Formula & Case & Theory & Remark & Result \\
\hline
amorphous indium gallium zinc oxide with an atomic ratio of In:Ga:Zn = 2:1:1 & Ga atom (bonded to 4 O; 3.35 Å from the defect) at an O vacancy holding one H (charge +1; as H on metal; the missing O was bonded to 2 Ga and 1 Zn; nearest metals Ga at 1.9 Å, Zn at 1.9 Å, Ga at 2.4 Å, Ga at 2.4 Å and Ga at 3.4 Å) & HSE06 on r²SCAN geometries & such values missed their lab check; a learned potential made the glass & quadrupole interaction constant C_Q of the ⁷¹Ga nucleus 12.5 MHz \\
amorphous phase of InGaZnO$_4$ (270 K/ps quench) & Ga atom (bonded to 4 O; 3.73 Å from the defect) at an O vacancy holding two H (charge +2; as one H on metal and a hydroxyl; the missing O was bonded to 2 In and 2 Ga; nearest metals Ga at 1.8 Å, In at 2.0 Å, Ga at 2.4 Å, In at 2.6 Å and In at 3.7 Å) & LAK on r²SCAN geometries & such values missed their lab check; a learned potential made the glass & quadrupole interaction constant C_Q of the ⁷¹Ga nucleus 17.7 MHz \\
Ga$_2$O$_3$ in the amorphous phase & Ga atom (neighbours O at 1.83, 1.83, 1.87 and 1.88 Å; nearest metal Ga at 2.91 Å; 2.17 Å from the defect) at an O vacancy (charge +2; the missing O was bonded to 4 Ga; nearest metals Ga at 2.1 Å, Ga at 2.2 Å, Ga at 2.3 Å, Ga at 2.4 Å and Ga at 3.3 Å) & r²SCAN & such values missed their lab check; a learned potential made the glass & quadrupole interaction constant C_Q of the ⁷¹Ga nucleus 29.1 MHz; quadrupole asymmetry parameter η 0.68 \\
amorphous indium gallium zinc oxide with an atomic ratio of In:Ga:Zn = 10:1:1 & Ga atom (bonded to 4 O; 3.44 Å from the defect) at interstitial H (charge -1; as H on metal; nearest metals In at 1.9 Å, In at 2.3 Å, In at 2.9 Å, Ga at 3.1 Å and Ga at 3.4 Å) & HSE06 on r²SCAN geometries & such values missed their lab check; a learned potential made the glass; usually not the lowest form at this charge & quadrupole interaction constant C_Q of the ⁷¹Ga nucleus -10.5 MHz \\
amorphous In-Ga-Zn oxide (In:Ga:Zn = 2:1:2) & Ga atom (bonded to 4 O; 3.71 Å from the defect) at interstitial H (charge -1; as a hydroxyl; nearest metals Zn at 2.3 Å, Ga at 2.5 Å, Ga at 2.5 Å, Zn at 2.6 Å and Zn at 2.8 Å) & HSE06 on r²SCAN geometries & such values missed their lab check; a learned potential made the glass; metals trap two of the electrons, and in HSE06 such forms are almost never as stable as charge +1 & quadrupole interaction constant C_Q of the ⁷¹Ga nucleus -15.7 MHz \\
amorphous In-Ga mixed oxide with a molar In-to-Ga ratio of 1:1 & Ga atom (bonded to 4 O at 1.84 to 1.90 Å) (the higher in coupling of 2 such), melt-quench model no. 1, without defects & LAK on r²SCAN geometries & such values missed their lab check; a learned potential made the glass & quadrupole interaction constant C_Q of the ⁷¹Ga nucleus -8.3 MHz \\
amorphous indium gallium zinc oxide with an atomic ratio of In:Ga:Zn = 2:2:1 & Ga atom (bonded to 4 O at 1.80 to 1.86 Å) (the lower in coupling of 2 such), melt-quench model no. 2, without defects & r²SCAN with semicore states & such values missed their lab check; a learned potential made the glass; the sign means little, as η is near 1 & quadrupole interaction constant C_Q of the ⁷¹Ga nucleus -15.6 MHz \\
amorphous Ga-Zn mixed oxide with a molar Ga-to-Zn ratio of 5:1 & Ga atom (bonded to 4 O; 3.54 Å from the defect) at an O vacancy (charge +2; the missing O was bonded to 3 Ga; nearest metals Ga at 2.3 Å, Ga at 2.3 Å, Ga at 2.6 Å, Ga at 2.8 Å and Ga at 3.5 Å) & LAK on r²SCAN geometries & such values missed their lab check; a learned potential made the glass & quadrupole interaction constant C_Q of the ⁷¹Ga nucleus -15.9 MHz \\